First-principles data

| formula | symmetry | system | method | lowest optical phonon at the zone centre (negative if imaginary) [cm⁻¹] |
|---|---|---|---|---|
| CoTiRhSe4 | #8 | - | PET-OMat-S (machine-learned potential) | 85.73 |
| Ir2CuAl | P4/mmm | - | vdW-DF-C09 | 77.11 |
| PdCu2Si | #123 | - | PET-OMat-S (machine-learned potential) | 84.31 |
| arsenous chloride (AsCl3) | #148 | at 2 GPa | rev-vdW-DF2 | 76.25 |
| AgNa2AsS4 | #31 | - | MACE-MPA-0 (machine-learned potential) | 26.81 |
| MnGeSe4 | #12 | - | rVV10 | 76.91 |
| HgScAlSe2Te2 | C2 | - | MACE-MPA-0+D3(BJ) (machine-learned potential) | 31.44 |
| HfSn3S4Te4 | #5 | - | MACE-MPA-0 (machine-learned potential) | 38.19 |